Within HSE06, trigonal TiZr2HgS6 (P-3m1) is found to have a band gap by HSE06 of 0.00 eV.
Cs2HgO2 (I4/mmm) was studied in HSE06, where its band gap by HSE06 equals 3.44 eV.